MnP-type molybdenum monoarsenide by optB88-vdW => D(E) averaged from about 0.2 eV below to about 0.2 eV above E_F 0.610 states/eV per atom
Pt2Tl3 [P-3m1] by DFT-LDA => D(E) averaged from about 0.2 eV below to about 0.2 eV above E_F 0.229 states/eV per atom